Computed values

With r²SCAN, we obtain for SnGe$_{5}$C$_{6}$ (Cm) a harmonic mean of the directional hole effective masses of 0.353 m₀. With rev-vdW-DF2, we obtain for a two-dimensional crystal of ordered GaTe$_{0.5}$Se$_{0.5}$ (P6$_{3}$mc) (1-layer slab) a harmonic mean of the directional hole effective masses of 0.190 m₀. With LDA, we obtain for ordered In$_{0.5}$Al$_{0.5}$GaO$_{3}$ (R3) (remark: doubtful) a harmonic mean of the directional hole effective masses of 1.583 m₀. Calculations on Cs4Hg2TeS3 (Pm) with PBE+D3(BJ) (remark: doubtful) yield a harmonic mean of the directional hole effective masses of 1.270 m₀. Calculations on Ge$_{3}$N$_{2}$O$_{3}$ (Cmcm) with PBE (remark: doubtful) yield a harmonic mean of the directional hole effective masses of 0.797 m₀. With PBEsol, we obtain for ordered Ga$_{0.8}$Al$_{0.2}$P$_{0.4}$As$_{0.6}$ (R3m) a harmonic mean of the directional hole effective masses of 0.158 m₀. With r2SCAN+D3(BJ), we obtain for a sheet of Sb4Se3Te3 (C2/m) (2 layers) a harmonic mean of the directional hole effective masses of 0.396 m₀. Calculations on a two-dimensional crystal of ordered In$_{0.75}$Ga$_{0.25}$Se with PBEsol (remark: doubtful) yield a harmonic mean of the directional hole effective masses of 8.570 m₀. Calculations on a two-dimensional crystal of Ta$_{2}$Se$_{5}$ (Pmmn) (1-layer slab) with r2SCAN+rVV10 (remark: doubtful) yield a harmonic mean of the directional hole effective masses of 0.449 m₀. Calculations on 2H-SnS2 (P-3m1) with LDA yield a harmonic mean of the directional hole effective masses of 0.645 m₀. With r2SCAN+D3(BJ), we obtain for a sheet of beta-GaSe (P63/mmc) (3 layers) a harmonic mean of the directional hole effective masses of 4.624 m₀. Calculations on ordered Ge$_{2}$Sn$_{0.5}$Si$_{0.5}$N$_{4}$ (R3m) with rVV10 yield a harmonic mean of the directional hole effective masses of 0.735 m₀ and a formation energy referenced to the R3m phases of Ge$_{2}$SiN$_{4}$ and Ge$_{2}$SnN$_{4}$ of 47.8 meV/atom. Calculations on ordered Sr$_{0.5}$Ca$_{0.5}$SnO$_{3}$ (Fm$\bar{3}$m) with PBE+D3 (remark: doubtful) yield a harmonic mean of the directional hole effective masses of 1.063 m₀. With PBEsol, we obtain for CuAgNa$_{2}$I$_{4}$ (P$\bar{4}$2m) a harmonic mean of the directional hole effective masses of 1.001 m₀ and a largest normal-mode wavenumber at the simulation cell's Brillouin-zone center of 168.0 1/cm. With SCAN, we obtain for a two-dimensional crystal of cadmium dichloride (R$\bar{3}$m) (1-layer slab) a harmonic mean of the directional hole effective masses of 1.078 m₀. With PBE, we obtain for La2BrCl5 (Pm) (remark: doubtful) a harmonic mean of the directional hole effective masses of 1.127 m₀. With PBEsol, we obtain for SnAl$_{2}$O$_{5}$ (Cmcm) (remark: doubtful) a harmonic mean of the directional hole effective masses of 1.602 m₀. Calculations on ordered K$_{2}$Zn$_{1.5}$Cd$_{0.5}$O$_{3}$ (P1) with PBEsol yield a harmonic mean of the directional hole effective masses of 0.674 m₀ and a formation energy referenced to the P21/c phases of K$_{2}$Cd$_{2}$O$_{3}$ and K$_{2}$Zn$_{2}$O$_{3}$ of 2.724 meV/atom. With PBE, we obtain for GaAlSbAs (I212121) a harmonic mean of the directional hole effective masses of 0.109 m₀ and a formation energy referenced to the P$\bar{4}$m2 phases of GaAlSb$_{2}$ and GaAlAs$_{2}$ of 15.01 meV/atom. With PBE, we obtain for GaAl$_{2}$BAs$_{4}$ (P$\bar{4}$2m) a harmonic mean of the directional hole effective masses of 0.165 m₀, a formation energy referenced to the P$\bar{4}$3m phases of Al$_{3}$GaAs$_{4}$ and GaB$_{3}$As$_{4}$ of 65.01 meV/atom, a polycrystalline shear modulus in the Voigt-Reuss-Hill approximation of 48.59 GPa, an aggregate Young's modulus Y (VRH) of 119.8 GPa, a largest normal-mode wavenumber at the simulation cell's Brillouin-zone center of 511.9 1/cm and a Poisson's ratio ν$_{H}$ in the Hill approximation of 0.232. With r²SCAN, we obtain for HgCd$_{2}$STe$_{2}$ (Imm2) a harmonic mean of the directional hole effective masses of 0.148 m₀. Calculations on GaYO$_{3}$ (R32) with PBEsol (remark: doubtful) yield a harmonic mean of the directional hole effective masses of 1.990 m₀. With LDA+U, we obtain for TiNaRbO$_{3}$ (C2/c) (remark: doubtful) a harmonic mean of the directional hole effective masses of 2.391 m₀. With PBEsol, we obtain for PbSbAsO6 (P312) a harmonic mean of the directional hole effective masses of 0.657 m₀.